Simulation summary

Calculations on SnSbSe₄ in P2/m with r2SCAN+rVV10 yield a resistivity times mean free path along worst axis of 78.0 ×10⁻¹⁶ Ω m².
With r2SCAN meta-GGA, we obtain for BaCa2Al in P4/mmm a formation energy of -0.07 eV per atom.